Simulation summary

At the RPBE//rev-vdW-DF2 level, AlF(ads) on Ru(0001) (1.02 nm² cell) (remark: not checked against measurements; at best metastable in rev-vdW-DF2; lies above a mixture of thinner and denser layers in rev-vdW-DF2) shows an integral adsorption energy per adsorbate at 12.8 nm⁻² (negative if bound) of -2.51 eV. At the rev-vdW-DF2 level, an adlayer of C6H6 on Mo(110) (1.12 nm² cell) (remark: not checked against measurements) shows an integral adsorption energy per adsorbate at 0.9 nm⁻² (negative if bound) of -2.52 eV, an integral adsorption energy per adsorbate at 1.8 nm⁻² (negative if bound) of -2.48 eV and an integral adsorption energy per adsorbate at 2.7 nm⁻² (negative if bound) of -2.13 eV. At the RPBE//rev-vdW-DF2 level, AlF(ads) on Ir(111) (1.03 nm² cell) (remark: not checked against measurements; lies above a mixture of thinner and denser layers in rev-vdW-DF2) shows an integral adsorption energy per adsorbate at 5.8 nm⁻² (negative if bound) of -3.12 eV and an integral adsorption energy per adsorbate at 9.7 nm⁻² (negative if bound) of -2.99 eV. According to r2SCAN+rVV10//rev-vdW-DF2, AlCl(ads) on Rh(211) (1.07 nm² cell) (remark: not checked against measurements; at best metastable in rev-vdW-DF2; the slab's lower magnetic state isn't used) has an integral adsorption energy per adsorbate at 5.6 nm⁻² (negative if bound) of -4.49 eV and an integral adsorption energy per adsorbate at 14.1 nm⁻² (negative if bound) of -3.56 eV. At the optB88-vdW//rev-vdW-DF2 level, surface-bound CO on the Si-terminated (112) plane of tetragonal-phase MoSi2 (1.24 nm² cell) (remark: not checked against measurements; the surface itself rearranges; at best metastable in rev-vdW-DF2) shows an integral adsorption energy per adsorbate at 11.3 nm⁻² (negative if bound) of -0.55 eV and an integral adsorption energy per adsorbate at 14.5 nm⁻² (negative if bound) of -0.36 eV.